Calculated properties

- Bi2O2Se in I4/mmm, antimony on the selenium site, substituted fraction x = 1/5: PBE0 (remark: doubtful) total magnetization of the cell 0.000 μ_B, maximum site-projected spin moment 0.000 μ_B
- Ag2GaAlS4 in I-4, cobalt on the gallium site, substituted fraction x = 1/5: GGA-PBEsol (remark: doubtful: the moment doesn't fit the electron count, so bands are partly filled on this k-mesh) total magnetization of the cell 3.767 μ_B, maximum site-projected spin moment 2.182 μ_B
- Li3BS3 in Pnma, beryllium on the boron site, substituted fraction x = 1/4: GGA-PBEsol (remark: doubtful) total magnetization of the cell 0.197 μ_B, maximum site-projected spin moment 0.035 μ_B
- GeSi2O6 in C2, antimony on the germanium site, substituted fraction x = 1/4: GGA-PBEsol total magnetization of the cell 1 μ_B, maximum site-projected spin moment 0.179 μ_B
- LaGdO2S in P3m1, F substituting for O (next to 3 Gd and 1 La), 16.7% F: GGA-PBE total magnetization of the cell 20 μ_B, maximum site-projected spin moment 6.623 μ_B
- ordered GaAs0.75P0.25 in P-43m, neutral gallium-on-phosphorus antisite, 32-site supercell: GGA-PBEsol (remark: doubtful: the moment doesn't fit the electron count, so bands are partly filled on this k-mesh) total magnetization of the cell 0.888 μ_B, maximum site-projected spin moment 0.121 μ_B
- In2GaP2Sb in P3m1, Fe substituting for Ga, 1 in 4: GGA-PBEsol (remark: doubtful: the moment doesn't fit the electron count, so bands are partly filled on this k-mesh) total magnetization of the cell 3.213 μ_B, maximum site-projected spin moment 2.720 μ_B
- ordered MgS0.5Se0.5 in P-4m2, phosphorus on the selenium site, substituted fraction x = 1/8: mBJ total magnetization of the cell 1 μ_B, maximum site-projected spin moment 0.359 μ_B
- ordered Sc0.6Al0.4N in R-3m, magnesium on the aluminum site, x_Mg = 25%: GGA-PBEsol (remark: doubtful) total magnetization of the cell 0.000 μ_B, maximum site-projected spin moment 0.000 μ_B
- zinc-blende InP in F-43m, neutral P vacancy, 32-atom cell: GGA-PBEsol (remark: doubtful) total magnetization of the cell 0.307 μ_B, maximum site-projected spin moment 0.020 μ_B
- GaP, neutral gallium vacancy, 32-site supercell: GGA-PBEsol (remark: doubtful: the moment doesn't fit the electron count, so bands are partly filled on this k-mesh) total magnetization of the cell 1.889 μ_B, maximum site-projected spin moment 0.166 μ_B
- Rb3NbO8 in I-42m, neutral rubidium vacancy (8-fold site), 24-site supercell: GGA-PBE total magnetization of the cell 1 μ_B, maximum site-projected spin moment 0.072 μ_B